Simulation summary

Compound; Space group; System; Theory; Smallest-magnitude principal value of the ¹³C hyperfine tensor [MHz]; Principal ¹³C hyperfine coupling constant of intermediate magnitude [MHz]; A(¹³C) principal value (largest in magnitude) [MHz]; Core-polarization contribution to the ¹³C isotropic hyperfine coupling constant [MHz]
4H-silicon carbide; P63mc, #186; C(i)-C(i) associate, 4H polytype, charge +1, spin 1/2, about Cs symmetry, nucleus: C with 1 C at 1.43 Å and 3 Si at 1.83 to 1.86 Å, 2.38 Å from the atom with the most spin; HSE06; 0.43; -1.93; 29.2; -11.4